aqueous-phase Ge–H bond scission in GeH₃-H by water (aided by H₃PO₄), 3 additional explicit water molecules, 1 M etchant, direct pathway without adduct formation / PBE0-D3(BJ)/SMD//B3LYP-D4 (remark: this method missed its lab check; the change with temperature is unreliable; ωB97M-V's barriers for Ge and SiGe are far above those from measured etch rates) / log10 of the Eyring rate constant per bond (s⁻¹) at 80 °C and 1 M etchant: -11.3 / log10 of the Eyring rate constant per bond (s⁻¹) at 160 °C and 1 M etchant: -8.1
the aqueous cleavage of the Ge-Se bond of GeH2(OH)-SeGeH3 (a cluster model of GeSe) by HBr, 3 further explicit waters, etchant at 1 mol/L, its parts already together, direct path with no adduct / r2SCAN-D4/SMD//B3LYP-D4 (remark: this method missed its lab check; the change with temperature is unreliable; the vibrations don't confirm a saddle) / log10(k_Eyring/s⁻¹) per bond at 80 °C with 1 mol/L pre-associated etchant: 1.5
the aqueous oxidation of the Ge-Si bond of Ge(GeH3)(SiH3)(OH)-SiH3 (a cluster model of SiGe) by peracetic acid, 3 further explicit waters, etchant at 1 mol/L, multistep oxidation / ωB97M-V/C-PCM//B3LYP-D4 (remark: this method missed its lab check; the change with temperature is unreliable; the vibrations don't confirm a saddle; ωB97M-V's barriers for Ge and SiGe are far above those from measured etch rates) / log10 of the Eyring rate constant per bond (s⁻¹) at 80 °C and 1 M etchant: -0.9
OH⁻ attack on cluster-modeled low-k organosilicate (Si(CH₃)(OH)₂-CH₃) in water with Si-C bond rupture, with 3 extra explicit water molecules and 1 M etchant, via an associative route / ωB97M-V/C-PCM//B3LYP-D4 (remark: this method missed its lab check; the change with temperature is unreliable; B3LYP-D4 and ωB97M-V disagree, so the saddle may be misplaced) / log10 of the Eyring rate constant per bond (s⁻¹) at 80 °C and 1 M etchant: -7.1
Si–O bond cleavage in Si(OSiH₃)(OH)₂-OH (a cluster model of SiO₂) by H₂F₃⁻ in aqueous solution, with 3 extra explicit water molecules and 1 M etchant, via an associative route / r2SCAN-D4/SMD//B3LYP-D4 (remark: this method missed its lab check; the change with temperature is unreliable) / log10 of the Eyring rate constant per bond (s⁻¹) at 80 °C and 1 M etchant: 4.6
silicon oxidation by aqueous H₂O₂ in the cluster approximation (Si-Si bond of SiF₃-SiH(SiH₃)₂), stepwise oxidation mechanism, 3 additional explicit waters, etchant concentration 1 mol/L / LC-ωPBE-D3(BJ)/SMD//B3LYP-D4 (remark: this method missed its lab check; the change with temperature is unreliable) / log10 of the Eyring rate constant per bond (s⁻¹) at 80 °C and 1 M etchant: -0.2
HF-facilitated water attack on cluster-modeled SiO₂ (SiF₃-OSi(OH)₃) with Si-O bond rupture in an aqueous medium, with 3 extra explicit water molecules and 1 M etchant, via an associative route / PBE0-D3(BJ)/SMD//B3LYP-D4 (remark: this method missed its lab check; the change with temperature is unreliable; another of the molecules may react from a side branch more easily) / log10 of the Eyring rate constant per bond (s⁻¹) at 80 °C and 1 M etchant: 5.3
HCl-assisted H₂O₂ oxidation of the Si–H bond in Si(SiH₃)₂F-H in water (Si cluster model), +3 explicit H2O, [preassociated etchant] = 1 M, stepwise oxidation / r2SCAN-D4/SMD//B3LYP-D4 (remark: this method missed its lab check; the change with temperature is unreliable) / log10(k_Eyring/s⁻¹) per bond at 80 °C with 1 mol/L pre-associated etchant: 0.2